Computed values

clean (110)-oriented RuAl surface, surface Ru atom (bonded to H, 6 Al and 4 Ru, and to Si of the adsorbate; 0.1 Å above the adsorbate-free surface's top heavy atom; one of 2 alike) beside reacted trisilylamine (split into H4NSi3 (on Al and Ru) and 5 × H (on Ru)), coverage = 1.00/nm2 by RPBE ΔSCF on r²SCAN+rVV10 geometries (remark: its lab check passed, but had no case like this; its calibration, in a metal, may not carry over; other products may be lower) → binding energy of the Ru 3d5/2 photoemission line (zero at the Fermi level, calibrated using one measured line) 278.94 eV
bare Ru(0001), surface Ru atom (bonded to H and 9 Ru; level with the adsorbate-free surface's top heavy atom; one of 3 alike) beside the adsorbed product of the step H2O → OH* + H* (H2O dissociates at a bond to H), coverage 0.99 per nm² by PBEsol ΔSCF on r²SCAN+rVV10 geometries (remark: the product may have lower forms) → binding energy of the Ru 3d5/2 photoemission line (zero at the Fermi level, calibrated using one measured line) 279.72 eV, Ru 3d5/2 core-level shift with respect to the substrate line -0.27 eV